DFT results

| Crystal | Space group | Functional | Calculated widest gap near the Fermi level [eV] | Calculated gap between filled and empty levels [eV] |
|---|---|---|---|---|
| MgGa2SnN4 | I-42m | DD-PBE0 | 2.383 | 2.383 |